First-principles data

## InGaZnO4 quenched into the amorphous state at 270 K ps⁻¹, O atom (bonded to 2 In and 1 Ga; 3.69 Å from the defect) at interstitial H (charge -1; as a hydroxyl; nearest metals Ga at 2.5 Å, Zn at 2.6 Å, Zn at 2.7 Å, In at 2.7 Å and Zn at 2.8 Å)
LAK on r²SCAN geometries results
remark: such values missed their lab check; a learned potential made the glass; it may ionize in a larger cell; metals trap two of the electrons, and in HSE06 such forms are almost never as stable as charge +1; includes a lasting rearrangement of the glass
¹⁷O NMR quadrupolar coupling parameter C_Q: 3.56 MHz